When a free-standing (112) film of 8 cation layers cut from tetragonal (P42/nmc) ZrO2 (indexed on a 3.6 × 3.6 × 5.2 Å cell, with 3 × (O replaced by 2 F) on each face per 37 Å² cell) is calculated with r²SCAN+rVV10 (remark: not checked against measurements; it may have no barrier to the lower form; only metastable; the k-mesh can miss a band edge), the bulk-referenced electron affinity (average of the two surfaces) is 5.25 eV.